* non-crystalline In-Ga oxide of metal composition In:Ga = 1:5, O atom (neighbours Ga at 1.82 Å (which has 3 O), Ga at 1.88 Å (4 O), Ga at 2.00 Å (5 O); 1.69 Å from the defect) at an O vacancy holding one H (charge 0; as H on metal; the missing O was bonded to 3 Ga; nearest metals Ga at 1.9 Å, Ga at 1.9 Å, Ga at 2.5 Å, Ga at 3.3 Å and Ga at 3.5 Å): HSE06 on r2SCAN geometries (remark: not checked against measurements; a learned potential made the glass; this form is never the stable one in HSE06) A_iso(¹⁷O) -71.0 MHz, ¹⁷O HFC tensor principal value of least magnitude -55.0 MHz, principal ¹⁷O HFCC (middle in magnitude) -56.0 MHz, principal ¹⁷O hyperfine coupling constant of largest magnitude -103 MHz
* non-crystalline Ga-Zn oxide of metal composition Ga:Zn = 1:2, O atom (neighbours Ga at 1.93 Å (which has 3 O), Zn at 2.02 Å (4 O), Zn at 2.02 Å (4 O), Zn at 2.04 Å (4 O); 2.87 Å from the defect) at an O vacancy holding one H (charge 0; as H on metal; the missing O was bonded to 2 Ga and 1 Zn; nearest metals Zn at 1.7 Å, Ga at 2.1 Å, Ga at 2.1 Å, Ga at 3.4 Å and Zn at 3.4 Å): HSE06 on r2SCAN geometries (remark: not checked against measurements; a learned potential made the glass; it may ionize in a larger cell; this form is never the stable one in HSE06) A_iso(¹⁷O) -86.0 MHz, ¹⁷O HFC tensor principal value of least magnitude -74.0 MHz, principal ¹⁷O HFCC (middle in magnitude) -74.0 MHz, principal ¹⁷O hyperfine coupling constant of largest magnitude -109 MHz
* In-Ga-Zn oxide (amorphous, 2:3:1 metal atomic ratio), O atom (neighbours Ga at 1.80 Å (which has 3 O), Ga at 1.81 Å (4 O); 3.23 Å from the defect) at an O vacancy holding one H (charge 0; as H on metal; the missing O was bonded to 2 In, 1 Ga and 1 Zn; nearest metals In at 2.0 Å, Zn at 2.2 Å, Ga at 2.4 Å, In at 2.9 Å and Ga at 3.5 Å): DFT (r2SCAN) (remark: not checked against measurements; a learned potential made the glass; it may ionize in a larger cell; this form is never the stable one in HSE06) A_iso(¹⁷O) -29.6 MHz, ¹⁷O HFC tensor principal value of least magnitude -19.4 MHz, principal ¹⁷O HFCC (middle in magnitude) -19.6 MHz, principal ¹⁷O hyperfine coupling constant of largest magnitude -49.8 MHz
* amorphous Ga-Zn oxide (Ga:Zn = 2:1), O atom (neighbours Ga at 1.90 Å (which has 3 O), Zn at 1.99 Å (4 O), Ga at 2.14 Å (5 O), Zn at 2.15 Å (4 O); 5.56 Å from the defect) at an O vacancy holding one H (charge 0; as H on metal; the missing O was bonded to 2 Ga and 1 Zn; nearest metals Ga at 1.8 Å, Ga at 1.8 Å, Zn at 2.2 Å, Ga at 3.0 Å and Zn at 3.1 Å): HSE06 on r2SCAN geometries (remark: not checked against measurements; a learned potential made the glass; this form is never the stable one in HSE06) A_iso(¹⁷O) -48.2 MHz, ¹⁷O HFC tensor principal value of least magnitude -38.0 MHz, principal ¹⁷O HFCC (middle in magnitude) -38.3 MHz, principal ¹⁷O hyperfine coupling constant of largest magnitude -68.2 MHz
* low-density non-crystalline InGaZnO4 (mass density 5.24 g/cm³), O atom (neighbours Zn at 1.95 Å (which has 3 O), Ga at 1.97 Å (5 O), Zn at 2.02 Å (5 O), In at 2.26 Å (4 O); H at 2.12 Å; 2.12 Å from the defect) at an O vacancy with one H 3.9 Å away (charge 0; as H on metal; the missing O was bonded to 1 In, 2 Ga and 1 Zn; the metals nearest to the vacant site are In at 2.0 Å, Zn at 2.3 Å, Zn at 2.4 Å, In at 2.6 Å and Zn at 3.5 Å): DFT (r2SCAN) (remark: not checked against measurements; a learned potential made the glass; it may ionize in a larger cell; this form is never the stable one in HSE06) A_iso(¹⁷O) -76.0 MHz, ¹⁷O HFC tensor principal value of least magnitude -66.0 MHz, principal ¹⁷O HFCC (middle in magnitude) -66.0 MHz, principal ¹⁷O hyperfine coupling constant of largest magnitude -95.0 MHz
* In-Ga-Zn oxide (amorphous, 1:3:2 metal atomic ratio), O atom (neighbours Ga at 1.85 Å (which has 4 O), Ga at 2.13 Å (5 O), In at 2.22 Å (4 O), In at 2.61 Å (4 O); 2.95 Å from the defect) at an O vacancy with one H 2.4 Å away (charge 0; as H on metal; the missing O was bonded to 2 In, 1 Ga and 1 Zn; the metals nearest to the vacant site are In at 2.0 Å, In at 2.1 Å, Ga at 2.2 Å, Zn at 2.5 Å and Zn at 3.6 Å): LAK on r2SCAN geometries (remark: not checked against measurements; a learned potential made the glass; this form is never the stable one in HSE06) A_iso(¹⁷O) -135 MHz, ¹⁷O HFC tensor principal value of least magnitude -123 MHz, principal ¹⁷O HFCC (middle in magnitude) -124 MHz, principal ¹⁷O hyperfine coupling constant of largest magnitude -159 MHz
* In-Ga-Zn oxide (amorphous, 4:2:3 metal atomic ratio), O atom (neighbours Ga at 1.83 Å (which has 3 O), In at 2.11 Å (6 O), In at 2.14 Å (4 O); 2.7 Å from the defect) at an O vacancy with one H 3.5 Å away (charge 0; as H on metal; the missing O was bonded to 1 In, 1 Ga and 2 Zn; the metals nearest to the vacant site are In at 1.7 Å, In at 2.2 Å, In at 2.3 Å, Zn at 2.9 Å and Ga at 3.4 Å): HSE06 on r2SCAN geometries (remark: not checked against measurements; a learned potential made the glass; this form is never the stable one in HSE06) A_iso(¹⁷O) -34.6 MHz, ¹⁷O HFC tensor principal value of least magnitude -27.1 MHz, principal ¹⁷O HFCC (middle in magnitude) -27.3 MHz, principal ¹⁷O hyperfine coupling constant of largest magnitude -49.3 MHz
* non-crystalline Ga-Zn oxide of metal composition Ga:Zn = 1:1, O atom (neighbours Ga at 1.84 Å (which has 3 O), Ga at 1.88 Å (4 O), Zn at 2.01 Å (3 O); 2.56 Å from the defect) at an O vacancy holding one H (charge 0; as H on metal; the missing O was bonded to 2 Ga and 2 Zn; nearest metals Zn at 1.8 Å, Ga at 2.1 Å, Zn at 2.6 Å, Ga at 2.8 Å and Zn at 3.1 Å): DFT (r2SCAN) (remark: not checked against measurements; a learned potential made the glass; it may ionize in a larger cell; this form is never the stable one in HSE06) A_iso(¹⁷O) -72.3 MHz, ¹⁷O HFC tensor principal value of least magnitude -63.5 MHz, principal ¹⁷O HFCC (middle in magnitude) -64.0 MHz, principal ¹⁷O hyperfine coupling constant of largest magnitude -89.3 MHz